Computed values

LaMn2GeSi (I4mm), (100) surface, 6.0 Å film by HSE06 hybrid DFT (remark: doubtful: it includes the strain energy of another functional's geometry) => specific surface energy 1.5 J m⁻²